{"compound": "a-SiO2 at a surface coverage of 4.1 OH/nm²", "system": "reaction O-H* + O-B(NMe2)2* → (O)2B(NMe2)* + HNMe2 (later ligand exchange; following O-H* + B(NMe2)3 → O-B(NMe2)2* + HNMe2; the grafted B is bonded to one O of the surface), slab area 1.45 nm² per cell", "method": "r2SCAN+rVV10", "remark": "one patch of a glass that a learned potential made", "zero-point energy correction to the activation energy [eV]": 0.03, "change in zero-point energy on reaction to the separated products [eV]": -0.03}